rhombohedral K2Pb2S3 (space group R32) | r2SCAN | density 3.97 g/cm³ | cohesive energy 3.20 eV/atom
monoclinic Ba2LaTaO6 (space group P21/c) | r2SCAN | density 7.08 g/cm³ | energy above competing phases -31 meV/atom | cohesive energy 6.68 eV/atom
orthorhombic W9O25Cl4 (space group Amm2) | r2SCAN | density 5.99 g/cm³ | energy above competing phases 5 meV/atom | cohesive energy 6.06 eV/atom
tetragonal La3SbSe3 (space group P4/nmm) | r2SCAN+rVV10 | density 6.47 g/cm³ | energy above competing phases 62 meV/atom | cohesive energy 5.43 eV/atom | states at Fermi level 0.40 per eV per atom
hexagonal ThNiSi (space group P63/mmc), spin-restricted | r2SCAN | density 9.08 g/cm³ | cohesive energy 5.90 eV/atom | states at Fermi level 0.814 per eV per atom
hexagonal rubidium lead fluoride (space group P63) | r2SCAN | density 4.14 g/cm³ | cohesive energy 3.81 eV/atom
rhombohedral Cu3Zr2F17 (space group R-3m) | r2SCAN | density 3.68 g/cm³ | energy above competing phases 60 meV/atom | cohesive energy 4.41 eV/atom
Y2SnBr2 (space group P-3m1), no spin | r2SCAN | density 4.68 g/cm³ | cohesive energy 4.38 eV/atom
Na6ZnSe4 (space group P63mc) | r2SCAN+rVV10 | density 3.29 g/cm³ | cohesive energy 2.95 eV/atom
triclinic MnTaO4 (space group P-1) | r2SCAN+U | density 7.51 g/cm³
monoclinic cesium metaphosphate (space group P21/c) | r2SCAN | density 3.77 g/cm³ | energy above competing phases -93 meV/atom | cohesive energy 4.97 eV/atom
rhombohedral MgScGaO4 (space group R3m) | r2SCAN | density 4.29 g/cm³ | energy above competing phases 47 meV/atom | cohesive energy 5.80 eV/atom